{"compound": "NaSn₃", "space_group": "No. 221", "method": "AM05", "isotropic aggregate V_P [km s⁻¹]": 3.022, "S-wave velocity of the polycrystalline material [km s⁻¹]": 1.403, "θ_D^el [K]": 158.8}
{"compound": "SnS", "space_group": "Fm-3m", "system": "on the lattice of PbS", "method": "DFT-r2SCAN", "isotropic aggregate V_P [km s⁻¹]": 4.126, "S-wave velocity of the polycrystalline material [km s⁻¹]": 2.480, "θ_D^el [K]": 273.3, "measured": "unstrained SnS (Pnma): longitudinal speed of sound 3715 m/s (ultrasonic pulse echo), transverse speed of sound 1701 m/s (ultrasonic pulse echo), Debye temperature 190 K (effective lattice temperature seen by Sn, high-temperature region, 119Sn Mössbauer recoil-free fraction)"}